Calculated properties

r²SCAN+rVV10 gives the reaction O-SiMe3* + MoO2Cl2 → O-MoO2Cl* + SiMe3Cl (inhibitor's displacement; following O-H* + SiMe3(NMe2) → O-SiMe3* + HNMe2; the grafted Si is bonded to one O of the surface) on SiO$_{2}$(101) surface (α-cristobalite) bearing 4.9 OH/nm² as single silanols (1.63 nm² cell) (remark: not checked against measurements) an activation barrier (from the adsorbed state) of 1.99 eV, a transition-state energy (relative to the separated reactants) of 1.28 eV, a reverse barrier (from the adsorbed products) of 1.68 eV and an overall barrier (largest rise from any state to a later one, desorption included) of 1.99 eV.

r²SCAN+rVV10 predicts that the etch step H2O2(g) → H2O (near the surface, with no covalent bond to it) + O (on its neighbour Si and a further Si), with the surface's Si-Si parted (the first reaction of H2O2 near the Ge-Si back bond of (*Si)2(*SiH)GeH; Ge in place of the reacting Si atom) on mono-H-terminated Si(100)-(2×1) (one H bonded to each dimer atom) (1.18 nm² cell) (remark: this method missed its lab check on barriers; another bond may react more easily) has an activation barrier (from the adsorbed state) of 0.74 eV, a transition-state energy (relative to the separated reactants) of 0.45 eV, a reverse barrier of 5.41 eV and an overall barrier (largest rise from any state to a later one) of 0.74 eV.

optB88-vdW//r²SCAN+rVV10 gives the reaction PCl3 → PCl2* + Cl* (opening one of the surface's Si-Ge bonds) on Si$_{0.5}$Ge$_{0.5}$(100)(2×1) at 1 ML Cl coverage (one Cl on each dimer atom) (1.22 nm² cell) (remark: r2SCAN+rVV10 missed its lab check on barriers; one random arrangement of the alloy) an activation barrier (from the adsorbed state) of 1.81 eV and a transition-state energy (relative to the separated reactants) of 1.41 eV.

r²SCAN+rVV10 gives the reaction N-Hf(NH2)2(NMe2)* + NH3 → N-Hf(NH2)3* + HNMe2 (co-reactant's ligand exchange; following N-H* + Hf(NMe2)4 → N-Hf(NMe2)3* + HNMe2 and then N-Hf(NMe2)3* + NH3 → N-Hf(NH2)(NMe2)2* + HNMe2 and then N-Hf(NH2)(NMe2)2* + NH3 → N-Hf(NH2)2(NMe2)* + HNMe2; the grafted Hf is bonded to one N, one NH and one NH2 of the surface) on β-Si$_{3}$N$_{4}$(0001) surface with 6.0 NH$_{2}$/nm² and 6.0 NH/nm² (1.50 nm² cell) (remark: this method missed its lab check on barriers) an activation barrier (from the adsorbed state) of 0.88 eV, a transition-state energy (relative to the separated reactants) of 0.15 eV, a reverse barrier (from the adsorbed products) of 0.64 eV and an overall barrier (largest rise from any state to a later one, desorption included) of 1.05 eV.

ωB97M-V//r²SCAN+rVV10 predicts that the reaction C2F3O2* + H* → CF3COOH at a full inhibitor layer of CF3COOH (bound by CF3COOH + OH* → C2O2F3* + H2O; 4.2 per nm²) on a-HfO$_{2}$ with a surface OH coverage of 6.7 per nm² (1.19 nm² cell) (remark: r2SCAN+rVV10 missed its lab check on layers' densities and losses; one patch of a glass that a learned potential made) has an activation barrier of 1.66 eV and a reaction energy (to the separated products) of 1.59 eV.

r²SCAN on r²SCAN+rVV10 geometries gives the reaction B-C + NH3 → B-NH2 + H-C of one molecule with one B-C bond in non-crystalline SiBCN with 8 atom % H (represented by Si$_{28}$B$_{24}$N$_{54}$C$_{8}$H$_{10}$) (mean over 3 typical bonds) (remark: barely checked against measurements; the glass is a bond-switching model; this glass's gap and easiest reactions may be those of defects; probably about 0.2 eV too low, to judge by coupled cluster on molecules; at some sites it includes the molecule's move from another atom, where it may react more easily) an activation barrier (from the molecule's lowest state beside the bond) of 2.63 eV.